Sc<sub>2</sub>PdS [Cmcm] was studied in r2SCAN+rVV10, where its formation energy from the elements equals -1.5 eV per atom.

octalithium silicate (Li<sub>8</sub>SiO<sub>6</sub>) [P6<sub>3</sub>cm] was studied in DFT (r2SCAN), where its κ<sub>lat</sub> along the a axis at room temperature from the phonon Boltzmann equation in r2SCAN equals 9.04 W/m·K, its b-axis lattice thermal conductivity at room temperature from the Boltzmann transport equation with r2SCAN equals 9.04 W/m·K, its lattice thermal conductivity κ<sub>L</sub> in the c direction at room temperature from the phonon BTE with the r2SCAN functional equals 7.87 W/m·K, its Λ<sub>50</sub> at room temperature (phonon BTE, r2SCAN) equals 31.3 nm, its direction-averaged phonon thermal conductivity of the isotopically pure crystal at room temperature from the Boltzmann transport equation with r2SCAN equals 8.83 W/m·K and its proportion of heat-carrying phonon scattering due to four-phonon interactions in an r2SCAN BTE calculation at room temperature equals 4.0 %.

Cu2Al2SeS3 [C2] was studied in hybrid DFT (HSE06), where its formation energy from the elements equals -0.9 eV per atom.

Within DFT (r2SCAN), MgGa2O4 [P4122] is found to have a net spin moment of 0.0 Bohr magnetons per atom.